Simulation summary

The fluorine–chlorine complex (F_O–Cl_O) in monoclinic O2Zr (charge +2, on the O site with 3 Zr at 2.05 to 2.16 Å, atom: Zr with 5 O at 2.01 to 2.27 Å, 1 F at 2.43 Å and 1 Cl at 2.44 Å, 2.4 Å from the defect) was studied in PBEsol ΔSCF on r2SCAN geometries (remark: such values missed their lab check, which had only other elements), where its Zr 3d BE shift vs. pristine crystal equals 0.48 eV.